{"compound": "YBiO₂I₂", "space_group": "P4mm, no. 99", "method": "MACE-MPA-0+D3(BJ) (machine-learned potential)", "minimum optical phonon frequency ω_min at the Γ point (imaginary modes negative) [cm-1]": 44.74}
{"compound": "ordered HfSn₀.₅Ge₀.₅O₄", "space_group": "C222, no. 21", "method": "DFT-PBEsol", "B_0 [GPa]": 179}
{"compound": "ZnWN₂", "space_group": "P6₃mc, no. 186", "method": "DFT-PBEsol", "B_0 [GPa]": 266}
{"compound": "NbMo₂Se₂Te₄", "space_group": "P3m1, no. 156", "method": "r2SCAN+rVV10", "atomic volume [Å³ per atom]": 25.2}
{"compound": "NaGeSb", "space_group": "P6₃mc, no. 186", "method": "DFT-PBEsol", "minimum optical phonon frequency ω_min at the Γ point (imaginary modes negative) [cm-1]": 32.00}
{"compound": "K₄OCl₂", "space_group": "I4/mmm, no. 139", "method": "DFT-PBEsol", "arithmetic mean of the Voigt and Reuss shear moduli [GPa]": 10.07, "E_Hill [GPa]": 25.66, "C11 [GPa]": 42.22, "C12 [GPa]": 3.93, "C13 [GPa]": 9.30}
{"compound": "LaScNiCu", "space_group": "Amm2", "method": "DFT-r2SCAN", "calculated density [g cm⁻³]": 6.199, "mean nearest-neighbour distance [Å]": 2.676, "a-axis lattice constant [Å]": 4.318, "lattice parameter b [Å]": 3.630, "c [Å]": 10.46, "average nearest-neighbor distance at the 7-coordinate Sc site [Å]": 2.867}
{"compound": "Sc4SbTe4", "space_group": "C2/m", "method": "TPSS", "D(E) averaged from about 0.2 eV below to about 0.2 eV above E_F [states/eV per atom]": 0.347}